{"compound": "Zr-Nb-Co compound ZrNbCo₄", "space_group": "#216", "method": "LDA", "electronic density of states near the Fermi level (within about 0.4 eV) [states/eV per atom]": 1.510, "spin polarization ratio near the Fermi energy [%]": -5.80, "largest atomic spin magnetic moment [μ_B]": 0.224}
{"compound": "Ti3Ta4NbC4", "space_group": "P3m1", "system": "W substituting for Nb, 1 in 4", "method": "r2SCAN", "electronic density of states near the Fermi level (within about 0.4 eV) [states/eV per atom]": 0.569}
{"compound": "Mg-Ir-Rh-Sn compound Mg₃Ir₂RhSn₃", "space_group": "#189", "system": "neutral Rh(Ir) center, supercell of 27 atoms", "method": "HSE06", "electronic density of states near the Fermi level (within about 0.4 eV) [states/eV per atom]": 0.349}
{"compound": "Y-Ni-Al-Ga compound YNiAlGa", "space_group": "#36", "method": "PBEsol", "electronic density of states near the Fermi level (within about 0.4 eV) [states/eV per atom]": 0.452, "VRH shear modulus G [GPa]": 56.65, "VRH Young's modulus [GPa]": 142.9, "excess enthalpy over a mechanical mixture of Cmcm YNiGa₂ and Cmcm YNiAl₂ [meV atom⁻¹]": -0.972, "Hill-averaged Poisson ratio": 0.261, "aggregate compressional wave velocity VP [km s⁻¹]": 5.421}
{"compound": "NbMo₃SSe₇", "space_group": "#156", "system": "neutral V(Mo) center (site 2 of 3), supercell of 36 atoms", "method": "r2SCAN", "electronic density of states near the Fermi level (within about 0.4 eV) [states/eV per atom]": 0.390}
{"compound": "vanadium gallium nitride V₃Ga₂N", "space_group": "#213", "system": "B(N) center, 1 in every 4 substituted", "method": "AM05", "electronic density of states near the Fermi level (within about 0.4 eV) [states/eV per atom]": 0.605}
{"compound": "RhPtPd2Ga2", "space_group": "Pmc21", "method": "HSE06", "electronic density of states near the Fermi level (within about 0.4 eV) [states/eV per atom]": 0.330}
{"compound": "ordered Hf₀.₅Zr₀.₅NbS₄", "space_group": "#12", "method": "HSE06+D3(BJ)", "electronic density of states near the Fermi level (within about 0.4 eV) [states/eV per atom]": 0.289}
{"compound": "La-Zn-Al compound LaZnAl", "space_group": "#129", "system": "In(Al) center, 1 in every 8 substituted", "method": "PBEsol", "electronic density of states near the Fermi level (within about 0.4 eV) [states/eV per atom]": 0.840}
{"compound": "Y-Ru-Ni-Ga compound Y₂RuNiGa₄", "space_group": "#38", "system": "La(Y) center (next to 10 Ga and 3 Ni), 1 in every 8 substituted", "method": "r2SCAN", "electronic density of states near the Fermi level (within about 0.4 eV) [states/eV per atom]": 0.572}
{"compound": "Co-Ru-Ni-Ga compound CoRuNiGa₃", "space_group": "#139", "method": "PBEsol", "electronic density of states near the Fermi level (within about 0.4 eV) [states/eV per atom]": 0.380, "excess enthalpy over a mechanical mixture of P4/mmm Co₂NiGa₃ and P4/mmm Ru₂NiGa₃ [meV atom⁻¹]": -3.241}
{"compound": "kagome metal KV₃Sb₅", "system": "Bi(Sb) center (6-fold site), 1 in every 15 substituted", "method": "vdW-DF-C09", "electronic density of states near the Fermi level (within about 0.4 eV) [states/eV per atom]": 0.625}
{"compound": "Zr-Al-Pb compound Zr₅AlPb₂", "space_group": "#140", "method": "HSE06", "electronic density of states near the Fermi level (within about 0.4 eV) [states/eV per atom]": 0.714}
{"compound": "Ca-Pt-Cu-Ga compound Ca₂Pt₃CuGa₄", "space_group": "#115", "system": "Au(Cu) center, 1 in every 4 substituted", "method": "PBEsol", "electronic density of states near the Fermi level (within about 0.4 eV) [states/eV per atom]": 0.477}
{"compound": "InB₄N₄P", "space_group": "#160", "method": "HSE06", "electronic density of states near the Fermi level (within about 0.4 eV) [states/eV per atom]": 0.100, "VRH shear modulus G [GPa]": 126.3, "VRH Young's modulus [GPa]": 321.4, "single-crystal elastic constant C11 [GPa]": 356.4, "single-crystal elastic constant C12 [GPa]": 147.7, "single-crystal elastic constant C13 [GPa]": 141.5}
{"compound": "SrYPt2P2", "space_group": "P-3m1", "system": "As substituting for P, 1 in 8", "method": "PBEsol", "electronic density of states near the Fermi level (within about 0.4 eV) [states/eV per atom]": 0.355}
{"compound": "C16 Al₂Cu", "system": "neutral V(Cu) center, supercell of 24 atoms", "method": "PBEsol", "electronic density of states near the Fermi level (within about 0.4 eV) [states/eV per atom]": 0.365}
{"compound": "MgTiPdIn", "space_group": "P4mm", "system": "neutral Ti-on-In antisite, 32-atom cell", "method": "N12", "electronic density of states near the Fermi level (within about 0.4 eV) [states/eV per atom]": 0.863}
{"compound": "LaNiSiN", "space_group": "#129", "system": "O(N) center, 1 in every 8 substituted", "method": "AM05+U", "electronic density of states near the Fermi level (within about 0.4 eV) [states/eV per atom]": 0.430}
{"compound": "La8AsP3Se4", "space_group": "C2", "method": "HSE06", "electronic density of states near the Fermi level (within about 0.4 eV) [states/eV per atom]": 0.324}
{"compound": "B1 TaC", "method": "HSE06", "electronic density of states near the Fermi level (within about 0.4 eV) [states/eV per atom]": 0.244}
{"compound": "titanium vanadium antimonide Ti₁₀VSb₅", "space_group": "#5", "system": "neutral Vac(Ti) center (15-fold site), supercell of 32 atoms", "method": "HSE06", "electronic density of states near the Fermi level (within about 0.4 eV) [states/eV per atom]": 0.660}
{"compound": "χ-WCo₃", "system": "As(W) center, 1 in every 6 substituted", "method": "r2SCAN", "electronic density of states near the Fermi level (within about 0.4 eV) [states/eV per atom]": 0.658, "spin polarization ratio near the Fermi energy [%]": -13.47, "total magnetization of the cell [μ_B]": 9.34, "largest atomic spin magnetic moment [μ_B]": 0.700}
{"compound": "Zr3Mo3N4", "space_group": "R32", "method": "HSE06", "electronic density of states near the Fermi level (within about 0.4 eV) [states/eV per atom]": 0.380}